At the optB88-vdW level, Hg<sub>2</sub>Cd<sub>2</sub>STe<sub>3</sub> (Pmmm, orthorhombic) shows a density of states within about 0.2 eV of the Fermi level of 0.385 states/eV per atom. According to PBEsol, CoN (P63mc) has a density of states within about 0.2 eV of the Fermi level of 0.651 states/eV per atom, a mean Fermi velocity of 4.357 10⁵ m/s and an energy relative to the zinc blende structure of 59.82 meV/atom. At the v2-sregTM level, Ni<sub>2</sub>Ge (P6<sub>3</sub>/mmc, hexagonal) shows a density of states within about 0.2 eV of the Fermi level of 0.613 states/eV per atom. At the mBEEF level, TiAl2 (P6422) shows a density of states within about 0.2 eV of the Fermi level of 1.202 states/eV per atom.